[DD-r2SCAN] monoclinic hafnium(IV) oxide, C–W defect pair (C_O–W_Hf), most stable configuration of each charge state (remark: its two charges lie on unlike sites or axes; not checked against measurements): transition level above valence band (0/-1) = 4.64 eV, pressure coefficient of the transition level's height above the valence band (0/-1) = 31 meV/GPa, pressure coefficient of the transition level's depth below the conduction band (0/-1) = -23 meV/GPa